Computed values

Q: What does TM give for the SnGe5(110) surface in Cmc21, orthorhombic (12.3-Å-thick slab passivated with hydrogen)?
A: The electron affinity (EA) is 3.56 eV.

Q: What does TM give for the AgBSe2(110) surface in I-42d, tetragonal (thickness t = 10.0 Å)?
A: The electron affinity (EA) is 3.67 eV.

Task: estimate the r²SCAN result for the magnesium pyrovanadate(110) surface in C2/m, monoclinic (thickness t = 5.0 Å).
Answer: electron affinity (EA) 4.66 eV

Task: estimate the GGA-PBEsol result for the Li4ZnN2(11-20) surface in R-3m, rhombohedral (thickness t = 5.4 Å).
Answer: electron affinity (EA) 2.81 eV

Task: estimate the HSE06+D3 result for a sheet of B7N4P3 in Cm, monoclinic (2 ML) (remark: doubtful).
Answer: electron affinity (EA) 2.99 eV

Q: What does GGA-PBEsol give for the K2CaBr4(100) surface in C2/m, monoclinic (thickness t = 12.2 Å)?
A: The electron affinity (EA) is 1.82 eV.

Q: What does r²SCAN give for the BaCdOS(11-20) surface in P63mc, hexagonal (thickness t = 10.4 Å)?
A: The electron affinity (EA) is 2.25 eV.

Q: What does HSE give for the KCd2Zn2As3(11-20) surface in R-3m, rhombohedral (thickness t = 4.2 Å)?
A: The electron affinity (EA) is 2.60 eV.